{"formula": "Ca2Sn3O8", "sg": "P63mc", "xc": "HSE06 hybrid DFT", "κ_L along a at 300 K (HSE06, BTE) [W/(m·K)]": 8.77, "HSE06 phonon thermal conductivity in the b direction at 300 K from Boltzmann transport theory [W/(m·K)]": 8.77, "lattice thermal conductivity along the c axis at 300 K (BTE, HSE06) [W/(m·K)]": 4.71, "phonon MFP at 50% of cumulative κ_L at 300 K from the HSE06 Boltzmann transport equation [nm]": 55.3, "average isotopically pure lattice thermal conductivity at 300 K (BTE, HSE06) [W/(m·K)]": 7.55, "Γ_4ph/Γ_total of heat-carrying modes (300 K, BTE, HSE06) [%]": 2.4}
{"formula": "ZrVF₆", "sg": "No. 225", "xc": "HSE06 hybrid DFT", "theoretical direct band gap [eV]": 3.30, "theoretical band gap including spin-orbit coupling [eV]": 3.19}
{"formula": "CuNbO₃", "sg": "No. 161", "xc": "r²SCAN+U", "bulk modulus K [GPa]": 171}
{"formula": "CsTaSBr₄", "sg": "No. 5", "xc": "r²SCAN with independent particles and HSE06's gap, at long wavelengths", "zero-frequency birefringence at the independent-particle level": 0.075, "long-wavelength refractive index (IPA)": 1.99}
{"formula": "NbSe₅", "sg": "No. 63", "xc": "r²SCAN+D4", "cell volume per atom [Å³/atom]": 25.2}
{"formula": "Hf₂CoIn", "sg": "No. 12", "xc": "r2SCAN meta-GGA", "mass density [g cm⁻³]": 11.45, "total density of states (TDOS) at E_F [per eV per atom]": 0.77}
{"formula": "Tl₆Si₂O₇", "sg": "No. 147", "xc": "G0W0 with the Wannier-Mott model (from r²SCAN)", "remark": "with the binding by the Wannier-Mott model", "theoretical optical bandgap at the G0W0/BSE level [eV]": 2.69}
{"formula": "TiNi₆Ga", "sg": "No. 123", "case": "wavelength: 555, thickness: 200", "xc": "PBEsol, from the optical spectrum", "Drude plasma frequency [eV]": 3.03}
{"formula": "BaCaGe", "sg": "Pnma", "xc": "r2SCAN meta-GGA", "largest principal value of the r2SCAN BTE lattice thermal conductivity tensor at 300 K [W/(m·K)]": 1.49}
{"formula": "Nb₃Cr₃N", "sg": "No. 227", "xc": "r2SCAN meta-GGA", "middle principal plasma frequency normalised by the highest": 1, "total solar absorptance of a smooth, flat surface [%]": 39, "T_vis (daylight, 10 nm thick film) [%]": 14, "quasi-static Q_LSPR (−ε_1/ε_2) at 633 nm": 0.00, "reflectivity R(λ = 633 nm) [%]": 58, "difference in reflectivity between polarization directions at a wavelength of 633 nm [points]": 0}
{"formula": "AgBC₄N₄", "sg": "No. 215", "xc": "r2SCAN meta-GGA", "static ε_r": 3.1}
{"formula": "CdGa₄As₄Se", "sg": "No. 160", "case": "temperature: 300", "xc": "r2SCAN meta-GGA", "largest principal value of the r2SCAN BTE lattice thermal conductivity tensor at 300 K [W/(m·K)]": 14.36, "mean κ_lat at 300 K with no phonon–isotope scattering (r2SCAN phonon BTE) [W/(m·K)]": 11.84, "4-phonon to total scattering rate ratio for heat-carrying modes (phonon BTE, r2SCAN, 300 K) [%]": 13.8, "cutoff MFP giving half of the total lattice thermal conductivity at 300 K by the BTE with the r2SCAN meta-GGA [nm]": 56.8, "lattice thermal conductivity along the a axis at 300 K from the Boltzmann transport equation with r2SCAN [W/(m·K)]": 14.36, "κ_L along b at 300 K (r2SCAN, phonon BTE) [W/(m·K)]": 14.36}